Within r2SCAN, NaCl-type CdSe is found to have an ε_2^inter(0.5 eV) of 0.00, an ε_2^inter(0.75 eV) of 0.00, an ε_2^inter(1 eV) of 0.00, an ε_2^inter(1.25 eV) of 0.00, an ε_2^inter(1.5 eV) of 0.15 and an ε_2^inter(2 eV) of 1.2.

hexagonal Mg3Cu2AgIn3 (P-62m, no. 189) was studied in r2SCAN, where its ε_2^inter(3 eV) equals 7.3 and its ε_2^inter(5 eV) equals 2.7.